Calculated properties

HSE06 hybrid DFT gives a Zn–Ta defect pair (Zn_{Sn}–Ta_{Sn}) in cassiterite (SnO2) (charge 0, spin 1/2, about Cs symmetry, nucleus: Sn with 6 O at 2.05 to 2.08 Å, 4.8 Å from the atom with the most spin, mean of 2 alike) (remark: the isotropic part lacks core polarization) a smallest-magnitude ¹¹⁹Sn A-tensor principal component of 10.7 MHz, a ¹¹⁹Sn HFC tensor principal value (second largest in magnitude) of 13.1 MHz and a largest-magnitude ¹¹⁹Sn A-tensor principal component of 13.1 MHz.